With r2SCAN+rVV10, we obtain for Hg2PCl2 (C2/m) a C11 of 70.4 GPa, a C12 of 54.0 GPa, a C13 of 40.8 GPa, a C22 of 79.5 GPa, a C23 of 42.0 GPa and a C33 of 115 GPa.